Task: estimate the PBEsol result for the band of the bend of OH bonded to Hf (one mode per cell) at the reacting site before the step O-H* + MoOCl4 → O-MoOCl3* + HCl on hydroxylated (-111)-oriented monoclinic HfO2 surface with 2.3 × 10¹⁴ terminal and 2.3 × 10¹⁴ bridging OH per cm² (computational cell 1.3 nm² in area) (remark: not checked against measurements; other bonds also changed, which the equation doesn't show; rough, from few k-points).
Answer: IR intensity per cell summed over both in-plane directions 74 km/mol

Q: What does rev-vdW-DF2 give for the band of the rock of CH3 bonded to N (mixed with the antisymmetric N-C stretch of CH3 bonded to N; the 4th highest in wavenumber of 4 such; one mode per cell) at the reacting site after the step SiMe3(NMe2) → SiMe3* + NMe2* on clean low-quartz SiO2(0001) terminated by siloxane bridges (computational cell 1.4 nm² in area) (remark: not checked against measurements; the product may have lower forms)?
A: The absolute IR intensity A per cell (E-field perpendicular to the surface) is 1.0 km/mol.